Task: estimate the r²SCAN result for Li2WO4 (space group R-3).
Answer: self-trapping energy EST for electrons 1.08 eV, energy of the self-trapped electron level below the conduction band edge 2.42 eV and depth of the small electron polaron state localised on tungsten 2.42 eV

Q: What does r²SCAN give for Rb2MoO4 (space group P21/c)?
A: The self-trapping energy EST for electrons is 1.01 eV, the energy of the self-trapped electron level below the conduction band edge is 2.23 eV and the depth of the small electron polaron state localised on molybdenum is 2.23 eV.